At the ωB97X-D3(BJ) level, the gas-phase ligand exchange MoO2I2 + Al(N(CH3)2)3 → MoO2(N(CH3)2)I + Al(N(CH3)2)2I shows a distance between the Mo and I atoms of the reacting bond in the first reactant of 2.57 Å, a Mayer bond order of the reacting Mo-I bond in the first reactant of 1.12, a Hirshfeld stockholder charge of the first reactant's molybdenum atom of 0.75 e, an Al–N interatomic distance for the bond undergoing reaction in the second reactant of 1.78 Å, a Mayer bond order of the second reactant's reacting aluminum–nitrogen bond of 1.11 and a Hirshfeld charge on Al in the second reactant of 0.58 e.